crystal & symmetry & case & theory & result \\
\hline
cubic PbAgFr$_2$F$_6$ & Fm$\bar{3}$m, #225 & - & r2SCAN meta-GGA & calculated band gap with SOC 0.00 eV \\
triclinic C$_{28}$H$_{24}$N$_2$S$_2$ & P$\bar{1}$, #2 & - & r2SCAN+rVV10 & shear elastic modulus 4.0 GPa; E 10.8 GPa; Poisson ratio 0.35; theoretical density 1.36 g/cm^3; incompressibility K 11.5 GPa; universal elastic anisotropy (A$_U$) 9.7 \\
monoclinic ZnAg$_2$Sc$_8$ & C2/m, #12 & - & r2SCAN meta-GGA & heat of formation -0.16 eV per atom \\
C15b Ni$_4$MgNd & - & - & r2SCAN meta-GGA & interband contribution to ε$_2$ at 3 eV 11; interband contribution to ε$_2$ at 5 eV 9.9 \\
cubic Ga$_3$RuTm & Pm$\bar{3}$m, #221 & - & r2SCAN meta-GGA & heat of formation -0.64 eV per atom \\
rhombohedral CuPd$_3$Mg$_4$ & R$\bar{3}$m, #166 & - & r2SCAN meta-GGA & cell volume per atom 15.6 Å³/atom \\
Chevrel-phase Mo$_3$Se$_4$ & - & - & r2SCAN meta-GGA & resistivity × MFP, worst axis 133 ×10⁻¹⁶ Ω m² \\
trigonal SnCrLaO$_6$ & P$\bar{3}$1c, #163 & - & r2SCAN+U & electron effective mass 4.10 m_e \\
cubic YbKFr$_2$Cl$_6$ & Fm$\bar{3}$m, #225 & - & r2SCAN+rVV10 & magnetization M 0.10 Bohr magnetons per atom \\
tetragonal Al$_2$MoW$_5$ & P$\bar{4}$m2, #115 & - & r2SCAN meta-GGA & density of states at the Fermi level with spin-orbit coupling 0.41 per eV per atom \\
hexagonal Zr$_3$Eu$_5$S$_{12}$ & P$\bar{6}$2m, #189 & - & r2SCAN meta-GGA & heat of formation -2.13 eV per atom \\
monoclinic V$_4$Cu$_3$S$_8$ & Cm, #8 & - & r2SCAN meta-GGA & relative change in magnetic moment per unit volumetric strain, (dM/M)/(dV/V) 0.49; incompressibility K 84.9 GPa \\
monoclinic SmKP$_2$S$_6$ & P2$_1$, #4 & - & r2SCAN meta-GGA & K$_0$ 22 GPa \\
Ag7IrF12 & P-1 & 193Ir Mössbauer spectrum & r2SCAN meta-GGA & average isomer shift relative to Ir metal -1.71 mm/s \\
monoclinic C$_9$H$_{16}$O$_5$S & P2$_1$, #4 & - & r2SCAN+rVV10 & ΔE$_{hull}$ 184 meV per atom; cohesive energy 4.40 eV per atom; theoretical density 1.53 g/cm^3 \\
orthorhombic Au$_2$Mn & Pnma, #62 & - & r2SCAN meta-GGA & heat of formation -0.25 eV per atom \\